Simulation summary

Ni2Ge3O8(110) surface in #12, 4.9 Å film
functional: r2SCAN
net spin moment: 0.31 Bohr magnetons per atom

TiMnTe8 in #89
functional: r2SCAN
net spin moment: 0.36 Bohr magnetons per atom

CoCrAs2(010) surface in #31, 10.7 Å film
functional: PBEsol
net spin moment: 0.66 Bohr magnetons per atom

RuCoNiAl in #119
functional: PBEsol
net spin moment: 0.59 Bohr magnetons per atom

FeNb2Te3S3 in Cm
functional: rVV10
net spin moment: 0.24 Bohr magnetons per atom

Hf2WTiO8 in #35
functional: WC
net spin moment: 0.17 Bohr magnetons per atom

Fe2Ni7 in P-31m, (0001) surface, 6.0 Å film
functional: r2SCAN
net spin moment: 1.28 Bohr magnetons per atom

YMnGe, thin (001)-oriented layer, about 14 Å thick (on the ordered crystal's own axes)
functional: LDA (VWN)
net spin moment: 0.66 Bohr magnetons per atom

HfFeGe(100) surface in #139, 3.7 Å film
functional: PBEsol
net spin moment: 0.14 Bohr magnetons per atom

Cr4Fe(010) surface in #12, 8.0 Å film
functional: PBEsol
net spin moment: 0.37 Bohr magnetons per atom

ScFe4P2 in #136
functional: LDA
net spin moment: 0.24 Bohr magnetons per atom

Sr8Ir4CoPt3 in #160
functional: PBEsol
net spin moment: 0.13 Bohr magnetons per atom

NiCu5 in P-3m1, (11-20) surface, 6.3 Å film
functional: r2SCAN
net spin moment: 0.10 Bohr magnetons per atom

K2VBr6 in #12
functional: LDA
net spin moment: 0.11 Bohr magnetons per atom

SrCoSeO6(11-20) surface in #149, 4.9 Å film
functional: r2SCAN+rVV10
net spin moment: 0.33 Bohr magnetons per atom

Fe2P2O7(010) surface in #12, 11.9 Å film
functional: optPBE-vdW
net spin moment: 0.73 Bohr magnetons per atom